Simulation summary

formula, space group, system, theory, result
Ni3Sn-type Ni₃In, -, -, HSE03, density of states within about 0.4 eV of the Fermi level 0.405 states/eV per atom; largest spin moment on one atom 0.663 μB
hexagonal Si₃C, P6̄m2, "O replacing C, on 1 of 8 sublattice sites", HSE06, density of states within about 0.4 eV of the Fermi level 0.062 states/eV per atom